DFT results

Compound, Case, Functional, Result
polar orthorhombic (Pca21) HfO2 with Ca on 3.12% of the cation sites and Nb on 6.25% of the cation sites, "fully relaxed, single Hf29Nb2CaO64 SQS", r2SCAN+rVV10, "volume per cation 33.12 Å3; d_polar, anion average, referenced to fluorite sites 0.288 Å"
"In-substituted Al0.83Sc0.17N in the zinc blende structure, with an In cation site fraction of 12.5%", "fully relaxed, single Al34Sc8In6N48 SQS", r2SCAN+rVV10, volume per cation 23.12 Å3